{"formula": "cubic As1 K3 Se3", "sg": "P213", "xc": "r²SCAN+rVV10", "cell volume per atom [Å³/atom]": 31.9}
{"formula": "CsLaW2O8", "sg": "C2/c", "xc": "HSE06", "cell volume per atom [Å³/atom]": 14.8}
{"formula": "rhombohedral Ge8 Mg7 O24 Pb1", "sg": "R3", "case": "non-spin-polarized", "xc": "r²SCAN+U", "cell volume per atom [Å³/atom]": 10.2}
{"formula": "Sr9Ca17CdO27", "sg": "R3m", "xc": "r²SCAN", "cell volume per atom [Å³/atom]": 14.8}